Simulation summary

compound	space group	case	theory	remark	result
4H-carborundum	-	Si-Mg pair (Si_C–Mg_Si), h site of Si, k site of C, net magnetization 2 μB in the +2 charge state and 1 μB in the +1 charge state, +2 charge state in a metastable structure	DFT (r2SCAN)	it has rearranged away from the named sites; one charge is never the lowest (negative U); such values missed their lab check	Franck–Condon shift d_FC in charge state +2, from the geometry of charge state +1 0.50 eV; Huang–Rhys factor in charge state +2, starting from the geometry of charge state +1 15; accepting-mode phonon energy ħΩ for charge state +2, along the +2/+1 configuration coordinate 28 meV; Franck–Condon shift d_FC in charge state +1, from the geometry of charge state +2 0.69 eV; Huang–Rhys factor in charge state +1, starting from the geometry of charge state +2 20; accepting-mode phonon energy ħΩ for charge state +1, along the +2/+1 configuration coordinate 32 meV
c-elemental silicon	-	N-Ge pair (N_Si–Ge_Si), μ_tot(q = +1) = 0 μB, μ_tot(q = 0) = 1 μB	DFT (r2SCAN)	such values missed their lab check	Franck–Condon shift d_FC in charge state +1, from the geometry of charge state 0 0.18 eV; Huang–Rhys factor in charge state +1, starting from the geometry of charge state 0 13; accepting-mode phonon energy ħΩ for charge state +1, along the +1/0 configuration coordinate 14 meV; Franck–Condon shift d_FC in charge state 0, from the geometry of charge state +1 0.37 eV; Huang–Rhys factor in charge state 0, starting from the geometry of charge state +1 20; accepting-mode phonon energy ħΩ for charge state 0, along the +1/0 configuration coordinate 19 meV
wurtzite gallium mononitride	P6_3mc	vacancy-P pair (V_Ga–P_N), μ_tot(q = 0) = 1 μB, μ_tot(q = -1) = 0 μB	hybrid DFT (HSE06)	the same atoms are lower as another defect; it has rearranged away from the named sites; one charge would lose its carrier to a band; such values missed their lab check	Franck–Condon shift d_FC in charge state 0, from the geometry of charge state -1 2.23 eV